Simulation summary

AlN (wurtzite), Ca content 16.7% and Ti content 16.7% of cation sites, (0001) film at +2% biaxial strain, one quasi-random Al32Ca8Ti8N48 cell, lowest unconstrained path found for polarization reversal in 48 formula units | r2SCAN meta-GGA (remark: not checked against measurements) | switching barrier: 42.0 meV per formula unit
polar orthorhombic (Pca21) ZrO₂ with Sr on 3.12% of the cation sites and Mo on 3.12% of the cation sites, stress-free, one quasi-random Zr30SrMoO64 cell, uniform polarization reversal with the polar and spacer layers swapping roles | r2SCAN+rVV10 (remark: not checked against measurements) | switching barrier: 27.1 meV per formula unit | energy of the reversed state relative to the start, with the dopants left in place: 0.9 meV per formula unit | spontaneous polarization (half the charge switched along c): 52.0 μC/cm²
ZrO₂ in space group Pca2₁ (No. 29), (101) film at 0% biaxial strain, uniform polarization reversal with oxygen crossing the cation planes, through Pbcm | DFT-LDA (remark: not checked against measurements) | switching barrier: 137.5 meV per formula unit | spontaneous polarization (half the charge switched along c): 66.1 μC/cm²
GaN (wurtzite), Mg content 16.7% and Ta content 8.33% of cation sites, stress-free, one quasi-random Ga36Mg8Ta4N48 cell, lowest unconstrained path found for polarization reversal in 48 formula units | DFT-LDA (remark: not checked against measurements) | switching barrier: 104.6 meV per formula unit
AlN (wurtzite), Mg content 8.33% and Hf content 8.33% of cation sites, (0001) film at -1% biaxial strain, one quasi-random Al40Mg4Hf4N48 cell, uniform polarization reversal through the layered hexagonal structure | HSE06 on r2SCAN+rVV10 geometries (remark: not checked against measurements) | switching barrier: 394.8 meV per formula unit
polar orthorhombic HfO₂ (No. 29) with 3.12% of the anions replaced by N and 1.56% of the O sites vacant to balance charge, (111) film at +2% biaxial strain, Hf32O61N2 cell, uniform polarization reversal with oxygen crossing the cation planes, through Pbcm | HSE06 on r2SCAN+rVV10 geometries (remark: not checked against measurements) | switching barrier: 208.5 meV per formula unit
Zr-substituted wurtzite AlN (cation-site fraction 6.25%) with compensating cation vacancies (cation-site fraction 2.08%), (0001) film at +3% biaxial strain, one quasi-random Al44Zr3N48 cell, uniform polarization reversal through the layered hexagonal structure | r2SCAN+rVV10 (remark: not checked against measurements) | switching barrier: 142.1 meV per formula unit | energy of the reversed state relative to the start, with the dopants left in place: 0.1 meV per formula unit | spontaneous polarization (half the charge switched along c): 109.9 μC/cm²
polar Pca2₁ Hf₀.₅Zr₀.₅O₂ containing Ba on 3.12% of cation sites together with compensating O-site vacancies on 1.56% of O sites, (111) film at 0% biaxial strain, one quasi-random Zr16Hf15BaO63 cell, uniform polarization reversal with oxygen crossing the cation planes, through Pbcm | DFT-LDA (remark: not checked against measurements) | switching barrier: 143.4 meV per formula unit | energy of the reversed state relative to the start, with the dopants left in place: 0.5 meV per formula unit | spontaneous polarization (half the charge switched along c): 63.8 μC/cm²
polar Pca2₁ Hf₀.₅Zr₀.₅O₂ containing Sc on 12.5% of cation sites together with compensating O-site vacancies on 3.12% of O sites, (001) film at 0% biaxial strain, one quasi-random Hf14Zr14Sc4O62 cell, uniform polarization reversal through the tetragonal structure | r2SCAN meta-GGA (remark: not checked against measurements) | switching barrier: 28.3 meV per formula unit | energy of the reversed state relative to the start, with the dopants left in place: 7.6 meV per formula unit | spontaneous polarization (half the charge switched along c): 41.0 μC/cm²
AlN (wurtzite), Zn content 8.33% and Zr content 8.33% of cation sites, (0001) film at +1% biaxial strain, one quasi-random Al40Zn4Zr4N48 cell, lowest unconstrained path found for polarization reversal in 48 formula units | HSE06 on r2SCAN+rVV10 geometries (remark: not checked against measurements) | switching barrier: 78.2 meV per formula unit
polar orthorhombic (Pca21) ZrO2 with Al on 12.5% of the cation sites and compensating vacancies on 3.12% of the O sites, with the dopants clustered on neighbouring sites, stress-free, Zr28Al4O62 cell, uniform polarization reversal with the polar and spacer layers swapping roles | HSE06 on r2SCAN+rVV10 geometries (remark: not checked against measurements) | switching barrier: 26.0 meV per formula unit
polar orthorhombic (Pca21) Hf₀.₅Zr₀.₅O₂ with Ca on 3.12% of the cation sites and W on 3.12% of the cation sites, stress-free, one quasi-random Hf15Zr15CaWO64 cell, uniform polarization reversal with the polar and spacer layers swapping roles | HSE06 on r2SCAN+rVV10 geometries (remark: not checked against measurements) | switching barrier: 46.4 meV per formula unit
Hf₀.₅Zr₀.₅O₂ in space group Pca2₁ (No. 29), (101) film at -1% biaxial strain, one quasi-random Hf16Zr16O64 cell, uniform polarization reversal with the polar and spacer layers swapping roles | HSE06 on r2SCAN+rVV10 geometries (remark: not checked against measurements; may be too low, as this method's own top may lie elsewhere) | switching barrier: 32.4 meV per formula unit
polar orthorhombic (Pca21) Hf0.25Zr0.75O2 with Al on 6.25% of the cation sites and compensating vacancies on 1.56% of the O sites, stress-free, one quasi-random Zr23Hf7Al2O63 cell, lowest unconstrained path found for polarization reversal in 32 formula units | r2SCAN meta-GGA (remark: not checked against measurements) | switching barrier: 25.7 meV per formula unit
GaN (wurtzite), Li content 2.08% and Hf content 4.17% of cation sites, stress-free, one quasi-random Ga45Hf2LiN48 cell, uniform polarization reversal through the layered hexagonal structure | DFT (PBEsol) (remark: not checked against measurements) | switching barrier: 393.4 meV per formula unit | energy of the reversed state relative to the start, with the dopants left in place: -1.0 meV per formula unit | spontaneous polarization (half the charge switched along c): 131.4 μC/cm²
GaN (wurtzite), Sr content 4.17% and Hf content 4.17% of cation sites, stress-free, one quasi-random Ga44Sr2Hf2N48 cell, lowest unconstrained path found for polarization reversal in 48 formula units | DFT-LDA (remark: not checked against measurements) | switching barrier: 103.5 meV per formula unit
GaN (wurtzite), Be content 25% and Ge content 25% of cation sites, stress-free, one quasi-random Ga24Be12Ge12N48 cell, uniform polarization reversal through the layered hexagonal structure | HSE06 on r2SCAN+rVV10 geometries (remark: not checked against measurements) | switching barrier: 461.0 meV per formula unit
wurtzite Zn0.67Mg0.33O with Ca on 8.33% of the cation sites, stress-free, one quasi-random Zn28Mg16Ca4O48 cell, lowest unconstrained path found for polarization reversal in 48 formula units | r2SCAN meta-GGA (remark: not checked against measurements; its saddle is one of uniform reversal) | switching barrier: 46.6 meV per formula unit
polar orthorhombic (Pca21) ZrO2 with La on 6.25% of the cation sites and Nb on 6.25% of the cation sites, (001) film at +2% biaxial strain, one quasi-random Zr28La2Nb2O64 cell, uniform polarization reversal with the polar and spacer layers swapping roles | r2SCAN+rVV10 (remark: not checked against measurements; the path passes a structure below both polar states) | switching barrier: 11.1 meV per formula unit
polar orthorhombic (Pca21) Hf₀.₅Zr₀.₅O₂ with Sr on 6.25% of the cation sites and Ta on 12.5% of the cation sites, stress-free, one quasi-random Hf13Zr13Ta4Sr2O64 cell, uniform polarization reversal through the tetragonal structure | r2SCAN+rVV10 (remark: not checked against measurements) | switching barrier: 47.5 meV per formula unit | energy of the reversed state relative to the start, with the dopants left in place: -16.9 meV per formula unit | spontaneous polarization (half the charge switched along c): 50.4 μC/cm²
Ce-doped polar orthorhombic ZrO₂ (Pca2₁) with Ce on 12.5% of cation sites, (111) film at -2% biaxial strain, one quasi-random Zr28Ce4O64 cell, uniform polarization reversal with the polar and spacer layers swapping roles | DFT (PBEsol) (remark: not checked against measurements) | switching barrier: 11.5 meV per formula unit | energy of the reversed state relative to the start, with the dopants left in place: 4.5 meV per formula unit | spontaneous polarization (half the charge switched along c): 46.3 μC/cm²
GaN (wurtzite), Zn content 8.33% and Si content 8.33% of cation sites, (0001) film at +2% biaxial strain, one quasi-random Ga40Zn4Si4N48 cell, uniform polarization reversal through the layered hexagonal structure | HSE06 on r2SCAN+rVV10 geometries (remark: not checked against measurements) | switching barrier: 468.8 meV per formula unit
ZrO₂:N,Cl in the polar Pca21 orthorhombic phase, 1.56% N and 1.56% Cl anion-site substitution, stress-free, Zr32O62NCl cell, uniform polarization reversal through the tetragonal structure | DFT (PBEsol) (remark: not checked against measurements) | switching barrier: 46.4 meV per formula unit | energy of the reversed state relative to the start, with the dopants left in place: 3.3 meV per formula unit | spontaneous polarization (half the charge switched along c): 53.2 μC/cm²
polar orthorhombic (Pca21) Hf0.5Zr0.5O2 with Sr on 3.12% of the cation sites, compensating vacancies on 1.56% of the O sites and uncompensated vacancies on 1.56% of the O sites, stress-free, one quasi-random Zr16Hf15SrO62 cell, uniform polarization reversal with the polar and spacer layers swapping roles | r2SCAN meta-GGA (remark: not checked against measurements) | switching barrier: 50.9 meV per formula unit | energy of the reversed state relative to the start, with the dopants left in place: 21.7 meV per formula unit | spontaneous polarization (half the charge switched along c): 46.0 μC/cm²
polar orthorhombic (Pca21) HfO₂ with La on 6.25% of the cation sites and Nb on 6.25% of the cation sites, (001) film at 0% biaxial strain, one quasi-random Hf28La2Nb2O64 cell, uniform polarization reversal through the tetragonal structure | DFT-LDA (remark: not checked against measurements) | switching barrier: 51.2 meV per formula unit | energy of the reversed state relative to the start, with the dopants left in place: -5.8 meV per formula unit | spontaneous polarization (half the charge switched along c): 54.4 μC/cm²
AlN (wurtzite), Zn content 25% and Mo content 8.33% of cation sites, stress-free, one quasi-random Al32Zn12Mo4N48 cell, lowest unconstrained path found for polarization reversal in 48 formula units | DFT-LDA (remark: not checked against measurements; an electronic state is unsure; a structure has almost no gap, so the k-mesh may be too coarse) | switching barrier: 89.0 meV per formula unit
polar orthorhombic (Pca21) ZrO2 with Ca on 6.25% of the cation sites and W on 6.25% of the cation sites, stress-free, one quasi-random Zr28Ca2W2O64 cell, uniform polarization reversal with the polar and spacer layers swapping roles | HSE06 on r2SCAN+rVV10 geometries (remark: not checked against measurements) | switching barrier: 23.6 meV per formula unit
polar orthorhombic (Pca21) HfO2 with Ba on 3.12% of the cation sites and Nb on 6.25% of the cation sites, stress-free, one quasi-random Hf29Nb2BaO64 cell, uniform polarization reversal with the polar and spacer layers swapping roles | r2SCAN+rVV10 (remark: not checked against measurements; another path to the same state is lower) | switching barrier: 71.9 meV per formula unit
polar orthorhombic (Pca21) ZrO2 with Al on 6.25% of the cation sites and compensating vacancies on 1.56% of the O sites, with the dopants filling adjacent cation planes in turn, normal to the polar phase's c axis, stress-free, Zr30Al2O63 cell, uniform polarization reversal with the polar and spacer layers swapping roles | r2SCAN+rVV10 (remark: not checked against measurements) | switching barrier: 33.1 meV per formula unit | energy of the reversed state relative to the start, with the dopants left in place: 25.7 meV per formula unit | spontaneous polarization (half the charge switched along c): 43.1 μC/cm²
Ce-doped polar orthorhombic Hf₀.₅Zr₀.₅O₂ (Pca2₁) with Ce on 12.5% of cation sites, (001) film at 0% biaxial strain, one quasi-random Hf14Zr14Ce4O64 cell, uniform polarization reversal with the polar and spacer layers swapping roles | r2SCAN+rVV10 (remark: not checked against measurements) | switching barrier: 41.5 meV per formula unit | energy of the reversed state relative to the start, with the dopants left in place: 5.3 meV per formula unit | spontaneous polarization (half the charge switched along c): 48.1 μC/cm²
wurtzite GaN with Sr on 8.33% of the cation sites and Hf on 8.33% of the cation sites, stress-free, one quasi-random Ga40Sr4Hf4N48 cell, uniform polarization reversal through the layered hexagonal structure | r2SCAN meta-GGA (remark: not checked against measurements) | switching barrier: 390.6 meV per formula unit | energy of the reversed state relative to the start, with the dopants left in place: 20.1 meV per formula unit | spontaneous polarization (half the charge switched along c): 122.7 μC/cm²
polar orthorhombic (Pca21) Hf0.5Zr0.5O2 with Y on 3.12% of the cation sites and H on 1.56% of the anion sites, stress-free, one quasi-random Zr16Hf15YO63H cell, uniform polarization reversal with oxygen crossing the cation planes, through Pbcm | DFT (PBEsol) (remark: not checked against measurements) | switching barrier: 147.6 meV per formula unit | energy of the reversed state relative to the start, with the dopants left in place: 0.6 meV per formula unit | spontaneous polarization (half the charge switched along c): 66.5 μC/cm²